DFT results

[DFT-PBEsol] HfRh2Cu [P4/mmm]: Debye temperature Θ_D from the average sound velocity = 368.8 K
[PET-MAD-S 1.6 (machine-learned potential)] Ga4AlPN3Sb [Cm]: Debye temperature Θ_D from the average sound velocity = 447.3 K
[DFT-r2SCAN] Zr2TiCu [P4/mmm]: Debye temperature Θ_D from the average sound velocity = 338.3 K
[DFT-HSE06] LaPd2Sn [R-3m]: Debye temperature Θ_D from the average sound velocity = 226.2 K